Calculated properties

Ba2Sr2ZnAu (space group P-4m2)
functional: DFT (r2SCAN)
energy of formation: -0.26 eV per atom

tetragonal AgRhMg4 (space group P4/mmm, No. 123)
functional: PET-OMAD-S (machine-learned potential)
volume: 17.7 Å³ per atom

tetragonal AgAu4 (space group I4/mmm, No. 139)
functional: PET-OMat-S (machine-learned potential)
elastic constant C44: 16.64 GPa
Poisson's ratio (Hill average): 0.451
longitudinal speed of sound in a polycrystal: 2.894 km/s
transverse speed of sound in a polycrystal: 0.863 km/s
elastic Debye temperature: 111.9 K

AgCu2SiS4 (space group I-42m)
functional: HSEsol+SOC
density of states within about 0.2 eV of the Fermi level: 0.616 states/eV per atom